compound, space group, case, theory, remark, result
Cs2CuNbTe4, Fddd, -, r2SCAN+rVV10, -, "lowest optical vibration at Γ 17 cm⁻¹; highest vibration at Γ, with the longitudinal shift 275 cm⁻¹"
CsCrCl3, Pm-3m, -, HSE06, -, calculated band gap 0.0 eV
GaTeCl, No. 58, "gap: HSE06, wavelength: 589, thickness: 500", r2SCAN+rVV10 with independent particles and HSE06's gap, -, electronic permittivity by independent particles 5.88
Na5Li3Nb8O24, Pm, -, r²SCAN, -, magnetic moment 0.0 μB/atom
SrRhHgH, No. 187, -, r²SCAN, -, resistivity at 300 K 10 μΩ cm
Lu2OSI2, No. 11, -, HSE06, -, calculated band gap 3.7 eV
tantalum oxyphosphate, No. 9, -, r²SCAN, without LO-TO splitting, highest zone-center phonon 1171 cm-1
BaAuSnBi, Cmcm, -, r2SCAN+rVV10, -, density 8.99 g/cm³; energy above competing phases 33 meV/atom; cohesive energy 3.69 eV/atom; states at Fermi level 0.39 per eV per atom